Calculated properties

With ωB97M-V/SMD//B3LYP-D4 with no outer waters, we obtain for the reaction [Mo(OH)4(H2O)2] + C3H4O4 ⇌ [MoO(C3H2O4)(H2O)3] + 2 H2O in aqueous solution (ligand, in any protonation state: malonate) (remark: not checked against measurements, and ωB97M-V/SMD's mean absolute error on binding constants is 9.3 log units) a logarithm of the equilibrium constant (log_10 K) at 25 °C of 11.5 and a standard Gibbs free energy of reaction at 25 °C of -65.4 kJ mol⁻¹. Calculations on the reaction O-Mg(C5H5)* + H2O2 → O-Mg(OOH)* + CpH (co-reactant's ligand exchange; following O-H* + MgCp2 → O-Mg(C5H5)* + CpH; the grafted Mg is bonded to one O and one OH of the surface) on α-cristobalite SiO2(101) with 4.9 single silanols per nm² (1.63 nm² cell) with RPBE//r2SCAN+rVV10 (remark: r2SCAN+rVV10 missed its lab check on barriers; a lower path may exist) yield an intrinsic activation energy (adsorbed state to transition state) of 0.24 eV, an energy of the transition state with respect to the infinitely separated reactants of 0.03 eV, a reverse activation barrier Ea,r with respect to the adsorbed products of 0.47 eV and an effective activation barrier E_eff (maximum height of any state above any preceding state, desorption included) of 0.25 eV. Calculations on the transition state of the gas-phase abstraction Ir(Me-amd)(CO)2 + NH2 → Ir(CH3NC(CH2)NCH3)(CO)2 + NH3 (doublet path; Me-amd: N,N'-dimethylacetamidinate) with ωB97X-D3(BJ) yield a r_C–H (breaking bond) of 1.30 Å, a C-H Mayer bond order (breaking bond) of 0.57, a forming N–H bond length of 1.30 Å and a forming-bond N-H Mayer BO of 0.49. With PBEsol ΔSCF on r2SCAN+rVV10 geometries, we obtain for a Cl atom (in Cl3Zr; bonded to Zr, and to 2 Zn of the surface) of reacted ZrCl4 (split into Cl3F2Zr (with F2 from the slab, on O and Zn) and Cl (on Zn)) on fluorinated wurtzite ZnO(10-10) (F coverage 11.9 nm⁻²) (adsorbed at a surface density of 0.75 × 10¹⁴ per cm²) (remark: its lab check passed, but had no case like this; the surface is metastable, as it has a lower form; other products may be lower) a BE(Cl 2p3/2) relative to E_vac of the surface prior to adsorption (single-line experimental calibration) of 205.74 eV. Calculations on a Ga-site vacancy with 2 H atoms added, near the interface of Al2SiO5 on (0001) GaN (d = 3.5 Å into GaN, interface 1: Ga-polar GaN(0001)/Al2SiO5) with HSE06 (remark: one site in one model; the defect moves or rebonds away from this site; includes a wider rearrangement of the stack; not checked against measurements) yield an energy of reaction for passivation, with the atomic chemical potential fixed by H2 molecules and EF at the centre of the GaN band gap (negative if energy is released) of -4.04 eV. With LAK on r2SCAN geometries, we obtain for α-Ga2O3 (R-3c) with F on 2.08% of the O sites (1.3×10²¹ cm⁻³) (periodic array of neutral dopants, at the undoped r2SCAN lattice, no spin-orbit coupling) (remark: not checked against measurements) a number of free electrons per dopant atom of 1. Calculations on a C atom (bonded to N and 4 Ti of the surface) of reacted CF (split into C (on N and Ti) and F (on Ti)) on bare, unpassivated (100) TiN (adsorbed at a surface density of 0.86 × 10¹⁴ per cm²) with RPBE ΔSCF on r2SCAN+rVV10 geometries (remark: its lab check passed, but had no case like this; other products may be lower) yield a C 1s core-level binding energy relative to EF (calibrated against one experimental peak) of 283.29 eV. Calculations on the O knock-on in InGaZnO4 (layered, Ga/Zn-ordered structure, axes b < a < c, bonded to 2 Ga and 2 Zn, 182-atom cell at 0 K, kicked about 3° off [010], 33° from pointing at a bonded neighbour, on a line that passes 0.2 Å from the O atom 3.3 Å ahead, one trajectory after a recoil of 17.2 eV) with r2SCAN molecular dynamics (remark: may be off, as a trajectory didn't conserve energy well) yield a recoil atom displacement after 28.59 fs of 2.47 Å, a recoil atom displacement after 41.48 fs of 2.75 Å, a recoil atom displacement after 63.89 fs of 2.70 Å, a recoil atom displacement after 93.38 fs of 2.88 Å, a recoil atom displacement after 138.98 fs of 3.08 Å and a recoil atom displacement after 209.51 fs of 3.37 Å.